Calculated properties

We ran PBE on Fe substituting for Zn (site 1 of 3) in MgZn3O4 (P3m1) (1 in 12) (remark: doubtful: the moment doesn't fit the electron count, so bands are partly filled on this k-mesh) and found that its total magnetic moment per cell is 4.36 μ_B and its largest single-site spin moment (m_max) is 3.668 μ_B.
We ran PBEsol on C substituting for N (site 4 of 4) in alpha-Si3N4 (P31c) (1 in 16) and found that its total magnetic moment per cell is 1 μ_B and its largest single-site spin moment (m_max) is 0.228 μ_B.
We ran PBEsol+D3(BJ)-ATM on neutral Va(Hf) in a sheet of HfSe2 (36-atom cell) (remark: doubtful: the moment doesn't fit the electron count, so bands are partly filled on this k-mesh) and found that its total magnetic moment per cell is 1.5 μ_B and its largest single-site spin moment (m_max) is 0.145 μ_B.
When neutral F(i) in monoclinic HfO2 (P2_1/c) (24-atom cell) is calculated with AM05, the total magnetic moment per cell is 1 μ_B and the largest single-site spin moment (m_max) is 0.448 μ_B.
We ran PBEsol on neutral Al(Sb) in ordered AlP0.5Sb0.5 (R3m) (28-atom cell) (remark: doubtful) and found that its total magnetic moment per cell is 0.196 μ_B and its largest single-site spin moment (m_max) is 0.014 μ_B.
When neutral Fe(Sc) in ScRuFe2O6 (R3) (40-atom cell) is calculated with PBE (remark: doubtful), the total magnetic moment per cell is 0.927 μ_B and the largest single-site spin moment (m_max) is 3.466 μ_B.
When N(S) in HfSnSSe3 (P3m1) (1 in 4) is calculated with HSE06 (remark: doubtful), the total magnetic moment per cell is 0.498 μ_B and the largest single-site spin moment (m_max) is 0.092 μ_B.
When Ta(Zr) in ZrO2 (P4_2/nmc) (1 in 8) is calculated with SCAN, the total magnetic moment per cell is 1 μ_B and the largest single-site spin moment (m_max) is 0.694 μ_B.
When a neutral O vacancy (site 2 of 2) in SrCaTi2O6 (I-42m) (40-atom cell) is calculated with TPSS (remark: doubtful: the moment doesn't fit the electron count, so bands are partly filled on this k-mesh), the total magnetic moment per cell is 0.582 μ_B and the largest single-site spin moment (m_max) is 0.088 μ_B.
When a neutral Mn vacancy in LiMnO2 (Fddd) (32-atom cell) is calculated with PBEsol, the total magnetic moment per cell is 3 μ_B and the largest single-site spin moment (m_max) is 3.490 μ_B.
We ran rev-vdW-DF2 on C(N) (next to 4 In, 1 Sc and 1 Y) in YScInN3 (I4mm) (1 in 15) and found that its total magnetic moment per cell is 0.991 μ_B and its largest single-site spin moment (m_max) is 0.273 μ_B.
We ran HSE06 on N(C) (next to 4 Si) in ordered Si0.5Ge0.5C (P-4m2) (1 in 16) (remark: doubtful) and found that its total magnetic moment per cell is 0.000 μ_B and its largest single-site spin moment (m_max) is 0.000 μ_B.
We ran PBEsol on neutral Va(Zn) (site 2 of 2) in MgCd3Zn2Te6 (P3m1) (36-atom cell) (remark: doubtful: the moment doesn't fit the electron count, so bands are partly filled on this k-mesh) and found that its total magnetic moment per cell is 1.552 μ_B and its largest single-site spin moment (m_max) is 0.159 μ_B.
When Cd(In) in ordered In0.25Ga0.75Se (P3m1) (1 in 4) is calculated with r2SCAN+rVV10 (remark: doubtful), the total magnetic moment per cell is 0.001 μ_B and the largest single-site spin moment (m_max) is 0.000 μ_B.
We ran revPBE on N substituting for O (site 1 of 4) in HfZrSi2O8 (P-4m2) (12.5% N) and found that its total magnetic moment per cell is 1 μ_B and its largest single-site spin moment (m_max) is 0.696 μ_B.
We ran r²SCAN on neutral Va(V) in TiVO4 (P1) (36-atom cell) and found that its total magnetic moment per cell is 1 μ_B and its largest single-site spin moment (m_max) is 0.379 μ_B.
When P(S) in CdIn2S4 (I4_1/amd) (1 in 16) is calculated with PBE, the total magnetic moment per cell is 0.998 μ_B and the largest single-site spin moment (m_max) is 0.231 μ_B.
When neutral S(Cu) in CuCrS2 (R3m) (under +3% of biaxial strain in the (0001) plane, 28-atom cell) is calculated with LDA, the total magnetic moment per cell is 20 μ_B and the largest single-site spin moment (m_max) is 2.805 μ_B.
We ran r²SCAN on neutral Va(In) in ordered InSb0.25P0.75 (P-43m) (32-atom cell) (remark: doubtful: the moment doesn't fit the electron count, so bands are partly filled on this k-mesh) and found that its total magnetic moment per cell is 0.607 μ_B and its largest single-site spin moment (m_max) is 0.049 μ_B.
We ran r²SCAN on neutral Va(Si) (site 2 of 3) in Zn4Si3GeN8 (P1) (32-atom cell) and found that its total magnetic moment per cell is 4.001 μ_B.
When Bi(W) in 2H-WSe2 (1 in 8) is calculated with PBE+D3(BJ) (remark: doubtful), the total magnetic moment per cell is 0.222 μ_B and the largest single-site spin moment (m_max) is 0.035 μ_B.
We ran optB86b-vdW on neutral Va(Zn) in Mg5ZnO6 (Amm2) (48-atom cell) (remark: doubtful) and found that its total magnetic moment per cell is 0.002 μ_B.
We ran PBE on neutral Va(Hf) (site 1 of 3) in HfSiC2 (P3m1) (36-atom cell) (remark: doubtful: the moment doesn't fit the electron count, so bands are partly filled on this k-mesh) and found that its total magnetic moment per cell is 1 μ_B and its largest single-site spin moment (m_max) is 0.836 μ_B.
We ran HSE06@PBE on a neutral N vacancy in AgNO3 (R3c) (40-atom cell) (remark: doubtful) and found that its total magnetic moment per cell is 1 μ_B.
When N(O) (site 10 of 10) in TaNbV2O10 (Pm) (10% N) is calculated with PBEsol (remark: doubtful: the moment doesn't fit the electron count, so bands are partly filled on this k-mesh), the total magnetic moment per cell is 0.833 μ_B and the largest single-site spin moment (m_max) is 0.338 μ_B.
When Cu(Mg) in ordered Mg0.75Zn0.25O (Pm-3m) (1 in 12) is calculated with vdW-DF, the total magnetic moment per cell is 1 μ_B and the largest single-site spin moment (m_max) is 0.583 μ_B.
We ran PBE on a neutral Mg vacancy in MgSiO3 (R32) (40-atom cell) and found that its total magnetic moment per cell is 2 μ_B and its largest single-site spin moment (m_max) is 0.302 μ_B.
We ran PW91+U on Ti(V) in AuSbV2O7 (C2) (16.7% Ti) and found that its total magnetic moment per cell is 0.969 μ_B and its largest single-site spin moment (m_max) is 0.190 μ_B.
When P(Te) (next to 3 W) in ordered W0.5Mo0.5Te2 (P-6m2) (1 in 16) is calculated with PBE (remark: doubtful: the moment doesn't fit the electron count, so bands are partly filled on this k-mesh), the total magnetic moment per cell is 0.655 μ_B and the largest single-site spin moment (m_max) is 0.145 μ_B.
When Zn(Mn) in MnPS3 (C2/m) (1 in 6) is calculated with LDA, the total magnetic moment per cell is 4.999 μ_B and the largest single-site spin moment (m_max) is 4.072 μ_B.
We ran PBE on Ag(Zn) in Mg2ZnO3 (P-3m1) (1 in 4) and found that its total magnetic moment per cell is 1 μ_B and its largest single-site spin moment (m_max) is 0.394 μ_B.
When neutral Cd(Te) in wurtzite CdTe (36-atom cell) is calculated with mBJ, the total magnetic moment per cell is 2 μ_B and the largest single-site spin moment (m_max) is 0.136 μ_B.